Calculated properties

* AgInHfS4 [P4122, No. 91]: r2SCAN+rVV10 mass per unit volume 5.60 g cm⁻³, E_hull (compound itself excluded from the hull) 96 meV atom⁻¹, cohesive energy E_c 4.54 eV atom⁻¹
* MgMn4N5 [I4/m, No. 87]: r2SCAN mass per unit volume 5.68 g cm⁻³, E_hull (compound itself excluded from the hull) 12 meV atom⁻¹, cohesive energy E_c 4.54 eV atom⁻¹, DOS at E_F 0.14 per eV per atom
* Sc3Hf4TaN8 [R-3m, No. 166]: r2SCAN mass per unit volume 10.47 g cm⁻³, E_hull (compound itself excluded from the hull) 48 meV atom⁻¹, cohesive energy E_c 7.19 eV atom⁻¹, DOS at E_F 0.26 per eV per atom
* Li2Mg8InGaO12 [C2/m]: r2SCAN+rVV10 mass per unit volume 4.36 g cm⁻³, E_hull (compound itself excluded from the hull) 37 meV atom⁻¹, cohesive energy E_c 5.09 eV atom⁻¹
* Zr2Au2C [P-3m1, No. 164]: r2SCAN mass per unit volume 11.12 g cm⁻³, cohesive energy E_c 5.85 eV atom⁻¹, DOS at E_F 0.35 per eV per atom
* Mg2Se3S [R-3]: SCAN mass per unit volume 4.08 g cm⁻³
* Pd2Pt2Cu5Au11 [C2/m, No. 12]: r2SCAN mass per unit volume 16.42 g cm⁻³, E_hull (compound itself excluded from the hull) 37 meV atom⁻¹, cohesive energy E_c 3.87 eV atom⁻¹, DOS at E_F 0.36 per eV per atom
* post-perovskite CaIrO3: r2SCAN mass per unit volume 8.24 g cm⁻³, E_hull (compound itself excluded from the hull) -2 meV atom⁻¹, cohesive energy E_c 5.45 eV atom⁻¹, DOS at E_F 0.24 per eV per atom
* CsPd4As2 [R-3m, No. 166]: r2SCAN mass per unit volume 7.68 g cm⁻³, E_hull (compound itself excluded from the hull) 45 meV atom⁻¹, cohesive energy E_c 3.67 eV atom⁻¹, DOS at E_F 0.59 per eV per atom
* CdZnP4 [C2221, No. 20]: r2SCAN+rVV10 mass per unit volume 3.94 g cm⁻³, E_hull (compound itself excluded from the hull) 11 meV atom⁻¹, cohesive energy E_c 3.10 eV atom⁻¹
* Li2Y3CoC3 [P42/mmc, No. 131]: r2SCAN mass per unit volume 4.35 g cm⁻³, E_hull (compound itself excluded from the hull) 162 meV atom⁻¹, cohesive energy E_c 4.95 eV atom⁻¹, DOS at E_F 0.07 per eV per atom
* Ru2GaAs [P21, No. 4]: r2SCAN mass per unit volume 9.97 g cm⁻³, E_hull (compound itself excluded from the hull) 64 meV atom⁻¹, cohesive energy E_c 4.85 eV atom⁻¹, DOS at E_F 0.17 per eV per atom
* NaSn2Sb2 [R-3m, No. 166]: r2SCAN+rVV10 mass per unit volume 5.52 g cm⁻³, cohesive energy E_c 2.93 eV atom⁻¹, DOS at E_F 0.422 per eV per atom
* Bi4Ti3O12 [Cc, No. 9]: r2SCAN mass per unit volume 7.96 g cm⁻³, E_hull (compound itself excluded from the hull) -14 meV atom⁻¹, cohesive energy E_c 5.30 eV atom⁻¹; vs experiment: Bi4Ti3O12 (phase not stated): density = 7.8 g/cm³ (single crystal, pycnometric)
* Rb3Cu3W2S7 [P21, No. 4]: r2SCAN mass per unit volume 4.13 g cm⁻³, E_hull (compound itself excluded from the hull) 58 meV atom⁻¹, cohesive energy E_c 4.23 eV atom⁻¹
* CoNi3Si6P2 [R-3m]: r2SCAN mass per unit volume 4.96 g cm⁻³, E_hull (compound itself excluded from the hull) 152 meV atom⁻¹, cohesive energy E_c 4.72 eV atom⁻¹, DOS at E_F 0.31 per eV per atom
* Hf5Sb4 [P63/mcm, No. 193]: r2SCAN mass per unit volume 11.78 g cm⁻³, E_hull (compound itself excluded from the hull) 92 meV atom⁻¹, cohesive energy E_c 5.17 eV atom⁻¹, DOS at E_F 0.68 per eV per atom
* K5Ba3Bi4Hf4O24 [P-42m, No. 111]: r2SCAN mass per unit volume 7.29 g cm⁻³, E_hull (compound itself excluded from the hull) 13 meV atom⁻¹, cohesive energy E_c 5.18 eV atom⁻¹, DOS at E_F 0.36 per eV per atom
* Na7InCl8 [P4/mmm, No. 123]: r2SCAN+rVV10 mass per unit volume 2.50 g cm⁻³, E_hull (compound itself excluded from the hull) 44 meV atom⁻¹, cohesive energy E_c 3.28 eV atom⁻¹
* Mo2NiPt3 [Pmmn, No. 59]: r2SCAN mass per unit volume 16.02 g cm⁻³, E_hull (compound itself excluded from the hull) 34 meV atom⁻¹, cohesive energy E_c 5.77 eV atom⁻¹, DOS at E_F 0.62 per eV per atom
* Ba2PdGeSi2 [Pmm2, No. 25]: optB88-vdW mass per unit volume 5.34 g cm⁻³, E_hull (compound itself excluded from the hull) 27 meV atom⁻¹, DOS at E_F 0.45 per eV per atom
* Ni8Al2O11 [P-3m1, No. 164]: r2SCAN+U mass per unit volume 5.78 g cm⁻³
* Sr3Ru4O16 [P-4, No. 81]: r2SCAN mass per unit volume 4.33 g cm⁻³, E_hull (compound itself excluded from the hull) 47 meV atom⁻¹, cohesive energy E_c 4.86 eV atom⁻¹, DOS at E_F 0.33 per eV per atom
* LaO [P3m1, No. 156]: r2SCAN+rVV10 mass per unit volume 6.29 g cm⁻³, cohesive energy E_c 6.55 eV atom⁻¹, DOS at E_F 0.348 per eV per atom